free-standing (011) slab of polar orthorhombic (Pca21) Hf0.5Zr0.5O2 with 8 cation layers, polar axis c, Hf and Zr in alternate planes, with 1 × (O²⁻ added on the positive face and O²⁻ taken off on the negative face) per 37 Å² cell by r2SCAN+rVV10 (remark: not checked against measurements; includes the effect of the field from its faces' net charge; it may have no barrier to the lower form; only metastable) -> excess normal force per unit width per face along the 5.25 Å cell edge (positive in tension) -2.06 N/m, surface excess stress per side of the slab, at right angles to the 5.25 Å cell axis (negative if compressive) 5.70 N/m, abs. excess shear stress (per face, along the 5.25 Å cell axis) 0.26 N/m
the reaction WO2I* → WOI* + O* on W(110) by optB88-vdW//rev-vdW-DF2 (remark: the same calculation in rev-vdW-DF2 missed its lab check; the saddle has no imaginary mode on a rigid slab) -> intrinsic activation energy of the surface step, from the adsorbed reactant 0.35 eV
α-quartz SiO2(0001) with 9.7 geminal silanols per nm², Al atom (bonded to O and 2 C, and to O of the surface) of intact adsorbed AlMe2(OiPr), coverage 0.70 per nm² by PBEsol ΔSCF on r2SCAN+rVV10 geometries (remark: not checked against measurements) -> relative Al 2p3/2 binding energy (zero at Al bonded to O and 2 C in gas-phase Me2AlOiPr) -0.95 eV
4H-SiC (P63mc), vacancy of Si, 4H polytype, charge -2, spin 1, on the quasi-cubic site of Si, about Cs symmetry, nucleus: Si with 4 C at 1.82 to 1.91 Å, 3.68 Å from the atom with the most spin, mean of 4 alike by DFT-HSE06 (remark: not fully relaxed) -> local spin population from Voronoi analysis 0.006 electrons, s-orbital spin population in the atom's PAW sphere -0.003 electrons, integrated p spin density inside the atomic PAW sphere -0.006 electrons, N_d↑ − N_d↓ in the atom's PAW sphere 0.009 electrons
alpha-aluminum oxide (R-3c, no. 167), nearest-neighbor C_O–N_O pair, charge +1, spin 1, about C1 symmetry, nucleus: Al with 5 O at 1.86 to 1.99 Å and 1 C at 2.02 Å, 2.02 Å from the atom with the most spin by PBEsol on HSE06 geometries (remark: the ground state is unsure; the sign means little, as η is near 1) -> ²⁷Al quadrupolar coupling constant -4.72 MHz
Gd-substituted polar orthorhombic ZrO2 with Gd on 6.25% of cation sites and 1.56% of the O sites vacant to compensate it, 0 GPa, Zr30Gd2O63 quasirandom supercell, single configuration by DFT-HSE06 (remark: not checked against measurements; 4f levels left out) -> theoretical band gap E_g (counting any defect levels) 5.13 eV
interstitial O in amorphous InGaZnO4 of low density (5.53 g/cm³), at a site where it rests at charge 0 as a peroxide ion, with O bonded to Ga at 1.86 Å, and O bonded to Zn at 2.12 Å, Zn at 2.14 Å, In at 2.22 Å by HISS (remark: a learned potential made the glass; not checked against measurements, and a related check on crystals missed; a single hole may be bound too weakly; one site in one model) -> effective correlation energy U -1.66 eV
amorphous In-Zn oxide (In:Zn = 1:3), In atom (bonded to 6 O; 3.74 Å from the defect) at interstitial H (charge +1; as a hydroxyl; nearest metals Zn at 2.5 Å, Zn at 2.5 Å, Zn at 2.5 Å, Zn at 2.6 Å and Zn at 2.7 Å) by DFT-r2SCAN (remark: not checked against measurements; a learned potential made the glass; without the cell's charged background, about 0.2 eV higher per unit of positive charge; with the core hole its sign may differ) -> In 1s XPS binding energy shift (initial-state approximation) referenced to the mean of all In sites in the defect-free film 0.15 eV, In 1s binding energy shift without final-state effects, relative to the same atom in the absence of the defect 0.09 eV
gaseous GeH(OMe)2⁻, singlet, anion of: hydridodimethoxogermanium by ωB97X-D3(BJ) -> r(Ge-H) (center to ligand) 1.628 Å, minimum Ge–O distance between central atom and ligand 1.880 Å, longest Ge–O distance from the central atom to a ligand 1.895 Å, minimum bond angle θ(H–Ge–O) 91 °, widest angle at germanium between Ge–H and Ge–O bonds 95 °, O–Ge–O interatomic angle 98 °
zirconium diboride (P6/mmm, no. 191), AlB2-type crystal, [11-2-3] shear loading on (11-22), cell otherwise free to relax by RPBE (remark: the same calculation in r2SCAN missed its lab check; in r2SCAN an instability sets in before the peak) -> theoretical shear strength at the first true-stress peak 43.4 GPa
gallium(III) nitride, point defect Mn_Ga, charge 0, spin 2, about C3v symmetry, nucleus: Ga with 4 N at 1.94 to 1.97 Å, 3.17 Å from the atom with the most spin, mean of 3 alike by DFT-HSE06 -> nuclear quadrupole coupling constant (NQCC) of gallium-69 7.81 MHz, electric field gradient asymmetry parameter 0.87, local spin population from Voronoi analysis 0.009 electrons, s-orbital spin population in the atom's PAW sphere 0.004 electrons, integrated p spin density inside the atomic PAW sphere 0.007 electrons
indium gallium oxide (amorphous, 1 In per 1 Ga), In atom (bonded to 5 O at 2.08 to 2.31 Å), defect-free, melt-quenched sample 2 by HSE06 on r2SCAN geometries (remark: such values missed their lab check, which had only other elements; a learned potential made the glass) -> ¹¹⁵In nuclear quadrupole coupling constant (C_Q) -168 MHz
silicon, nearest-neighbor Te_Si–F_i pair, charge +1, C3v symmetry, local vibrational mode: the only one, mainly a stretch of Si-F by HSE06 at r2SCAN's lattice -> vibrational wavenumber in the harmonic approximation using a cell with 64 sites and a single k point 611 cm⁻¹
gas-phase dissociative ionization e⁻ + Ru(cod) → Ru⁺ + cod + 2 e⁻, cod: 1,5-cyclooctadiene by r2SCAN-D4//ωB97X-D3(BJ) (remark: not checked against measurements; an atom's spin-orbit lowering may be too small) -> 0 K thermochemical threshold energy 10.81 eV
hafnon (hafnium orthosilicate), point defect Mo_Hf by r2SCAN with HSE06 band edges (remark: such peaks were too low in GaN) -> luminescence peak if a centre of charge +1 captures an electron radiatively 2.70 eV
one Ru atom on free-standing monolayer 1T-HfSe2 with two Se vacancies, one in each face and as close as they can be by rev-vdW-DF2 on r2SCAN+rVV10 geometries (remark: the same calculation in r2SCAN+rVV10 missed its lab check; the empty opening is metastable) -> E_ads at the most favorable site, referenced to the isolated atom, positive for binding 7.03 eV, transition-state energy relative to the isolated atom, for passage through the sheet -5.80 eV, most favourable site energy, adatom on the perfect sheet taken as zero -2.17 eV, energy at the top of the pass-through path measured from the adatom state on the pristine monolayer -0.94 eV
In-P bond breaking by acid hydrolysis (H3O⁺, aqueous) in the In(OH)2(H2O)-PH2 cluster model of InP, with 3 extra water molecules treated explicitly, 1 mol L⁻¹ etchant, via hydrolysis by PBE0-D3(BJ)/SMD//B3LYP-D4 (remark: this method missed its lab check; includes the metal's uptake of water; the metal may hold too few waters) -> ΔG(separated reactants → reactant complex) at 25 °C -35.7 kJ mol⁻¹, TS1 Gibbs energy minus the sum of the isolated reactant Gibbs energies (H transfer, T = 25 °C) 44.5 kJ mol⁻¹, G_rel of the intermediate (bond retained, no new ligand but H₂O on the metal, T = 25 °C, isolated reactants as zero) 4.0 kJ mol⁻¹, ΔG of TS2 vs. separated reactants (In–P cleavage, 25 °C) 22.4 kJ mol⁻¹, Gibbs free energy change from the separated reactants to the product complex at 25 °C 13.8 kJ mol⁻¹
gaseous AsMe2(iPr), name: isopropyldimethylarsine by B2GP-PLYP-D3(BJ)//ωB97X-D3(BJ) -> vertical ionization energy 8.37 eV, adiabatic IP 7.73 eV
dimolybdenum nitride (I41/amd, no. 141), unsupported 0.4-nm-thick nanosheet with (001) faces, made, 6 monolayers by RPBE on rescaled r2SCAN geometries -> electronic density of states at the Fermi energy, N(E_F) 0.749 states/(eV atom)
polar orthorhombic Hf0.5Zr0.5O2 (space group Pca2_1) with 12.5% of the cations replaced by Nb and 6.25% of the anions replaced by N, 0 GPa, Hf14Zr14Nb4O60N4 quasirandom supercell, single configuration by DFT-r2SCAN -> average clamped static dielectric constant 26.4, static dielectric constant along the long a axis at fixed strain 22.2, strain-clamped static dielectric constant ε_bb 28.4, low-frequency dielectric constant along [001], the polar axis, at constant strain 28.7
tetragonal ZrO2 in P42/nmc with Ca at 3.12% of the cation sites, compensating O vacancies at 1.56% and non-compensating O vacancies at 1.56% of the O sites, 0 GPa, Zr31CaO62 quasirandom supercell, single configuration by DFT-PBEsol (remark: the same calculation in r2SCAN+rVV10 missed its lab check) -> average clamped static dielectric constant 50.3, smallest principal component of the clamped static dielectric tensor 21.8, second-largest principal static permittivity at constant strain 61.0, ε_max^S (static, largest principal value) 67.9
a-Si3N4 with 4.3 NH2/nm² and 4.3 NH/nm², etch step (*N)SiF3 + H2O(g) → *NH + SiF3(OH)(g) (H2O breaking the last Si-N back bond; once the site has reacted with 2 HF; the site also has a dative bond to *NH2), Si site with initial bond lengths Si–F 1.61, 1.61 and 1.63 Å, Si–N 1.73 and 2.15 Å, cleavage of the 1.73 Å bond, 1.16 nm² surface cell by rev-vdW-DF2//r2SCAN+rVV10 (remark: not checked against measurements; one patch of a glass that a learned potential made; one site of one small amorphous model; the surface is metastable, as it has a lower form) -> adsorption energy of the pre-reaction complex (negative if exothermic) -0.41 eV
Rh_4 on clean monoclinic HfO2(-111), putative global minimum, unreacted with the surface by rev-vdW-DF2 (remark: the same calculation in r2SCAN+rVV10 missed its lab check) -> formation energy per atom with respect to bulk metal 2.07 eV, E_bind per atom, free-atom reference (positive = stable) 4.04 eV, fragmentation energy, N → 2 + 2 atoms, both fragments adsorbed 1.70 eV
aqueous cleavage of the Zn-O bond of Zn(OH)(H2O)2-OGa(OH)2(H2O) (a cluster model of an oxide of In, Ga, Zn or Sn, such as IGZO or ITO) by water, hydrolysis in pure water, 3 additional explicit water molecules by ωB97M-V/SMD//B3LYP-D4 (remark: this method missed its lab check; includes the metal's uptake of water; the metal may hold too few waters; forms with a further bridge, which can be much lower, were left out) -> ΔG(separated reactants → reactant complex) at 25 °C -4.5 kJ mol⁻¹, ΔG(separated reactants → TS) at 25 °C for Zn–O rupture 24.9 kJ mol⁻¹, Gibbs free energy change from the separated reactants to the product complex at 25 °C 10.7 kJ mol⁻¹
the reaction Ni(iPr-amd)2(g) + 6 SiH2Cl2(g) → NiSi2(s) + 2 CH3CH(CH3)NC(CH3)NC(CH3)CH3(g) + 4 SiHCl3(g) + 5 H2(g), iPr-amd: N,N'-diisopropylacetamidinate by ωB97M(2) with measured sublimation enthalpies and rev-vdW-DF2's formation energy of the solid (remark: the same calculation in ωB97M-V missed its lab check) -> ΔH_rxn(298 K) -0.68 eV
bare Co(0001), Cl atom (bonded to 3 Co of the surface; one of 2 alike) of reacted BCl3 (split into BCl (on Co) and 2 × Cl (on Co)), coverage 1.19 per nm² by RPBE ΔSCF on r2SCAN+rVV10 geometries (remark: not checked against measurements; other products may be lower) -> ΔBE(Cl 2p3/2) vs. Cl bonded to B in BCl3(g) (adsorbate-free surface work function Φ added) -3.33 eV
an adlayer of MoCp on Si-terminated tetragonal MoSi2(112), 1.65 nm² cell by rev-vdW-DF2 -> φ (coverage 2.4 nm⁻²) 3.70 eV, Δq_Bader per adsorbate (mean, negative for electron gain) at 2.4 nm⁻² 0.15 e, φ (coverage 3.0 nm⁻²) 3.72 eV, Δq_Bader per adsorbate (mean, negative for electron gain) at 3.0 nm⁻² 0.12 e, φ (coverage 3.6 nm⁻²) 3.70 eV, Δq_Bader per adsorbate (mean, negative for electron gain) at 3.6 nm⁻² 0.11 e
N2* → 2 N* on NH-precovered Rh(111) (4.0 NH/nm²), supercell area of 1.01 nm² by harmonic transition-state theory on rev-vdW-DF2 (remark: this method missed its lab check on clean surfaces' barriers) -> log10(k_f/s⁻¹) at 200 °C -12.8, log10(k_f/s⁻¹) at 300 °C -8.5, log10(k_f/s⁻¹) at 400 °C -5.4, log10 of the reverse rate constant in s⁻¹ at 300 °C, per site at unit coverages -8.8, common logarithm of the reaction probability per surface collision from the gas phase at 300 °C, layer blocking not included -19.3
gas-phase reaction SeH(iBu) → SeH + iBu by PBE0-D3(BJ) -> length of the Se-C bond to the dissociating ligand before dissociation 1.957 Å, total bond order to the leaving ligand (Wiberg-Mayer analysis) 1.00, reciprocal of the compliance constant of the bond that breaks 242 N/m, QTAIM charge of the leaving ligand in the reactant -0.03 e, D_e (frozen fragment geometries) 315 kJ mol⁻¹
H_O defect, a single H in place of O, in a-Ga2O3, Fermi level at the conduction-band minimum, relative to ½O2 and ½H2 by DD-PBE0 (remark: a learned potential made the glass; not checked against measurements) -> formation energy standard deviation among defect sites, charge +1 0.43 eV, formation energy standard deviation among defect sites, charge -1 0.40 eV
gaseous Ru(C2H4)(CO)2⁻, doublet, anion of: dicarbonyl(ethylene)ruthenium by ωB97X-D3(BJ) -> zero-point vibrational energy (ZPVE) 1.858 eV
gallium zinc oxide (amorphous, 1 Ga per 2 Zn), Ga atom (bonded to 4 O; 3.69 Å from the defect) at an O vacancy holding one H (charge -1; as H on metal; the missing O was bonded to 2 Ga and 1 Zn; nearest metals Ga at 1.6 Å, Ga at 1.7 Å, Zn at 2.1 Å, Zn at 2.6 Å and Zn at 3.5 Å) by HSE06 on r2SCAN geometries (remark: such values missed their lab check; a learned potential made the glass; metals trap two of the electrons, and in HSE06 such forms are almost never as stable as charge +1) -> C_Q(⁷¹Ga) 20.7 MHz